Computed values

ScTaNbO6 (P42nm) by r²SCAN → shear modulus of elasticity 94.7 GPa, E-modulus 249 GPa, Poisson ratio 0.31, density 6.44 g/cm^3, bulk modulus (K) 222 GPa, A^U 1.4
Ca6FeN5 (P63/mcm) by r²SCAN → bulk modulus 83 GPa
NaScPuBr6 (P-31c) by r²SCAN+rVV10 → magnetic moment per atom 0.67 μ_B/atom
TaPd6Te (P4/mmm) by r²SCAN → electric field gradient Vzz at Ta -0.58 ×10²¹ V/m², electric field gradient asymmetry η at the tantalum nucleus 0.00, magnitude of the Ta quadrupole coupling constant 44.2 MHz, maximum tantalum nuclear quadrupole resonance (NQR) frequency 9.47 MHz, electric field gradient Vzz at Te -4.31 ×10²¹ V/m², electric field gradient asymmetry η at the tellurium nucleus 0.00
MnTe2 (Pnnm) by r²SCAN → ⟨V_Bader⟩(Mn) 14.1 Å³, ⟨V_Bader⟩(Te) 35.7 Å³
LiZrSbS4 (Imma) by r²SCAN → volume 23.1 Å³ per atom
Y3In5S12 (P21/m) by r²SCAN → second-order elastic constant C46 -2.6 GPa
La2NiPd3Sn4 (P-4m2) by r²SCAN → occupation n_5d per La atom 2.1, band center ε_5d − EF of occupied La states -2.19 eV, occupation n_4f per La atom 0.2, band center ε_4f − EF of occupied La states -1.66 eV, occupation n_3d per Ni atom 8.9, band center ε_3d − EF of occupied Ni states -1.48 eV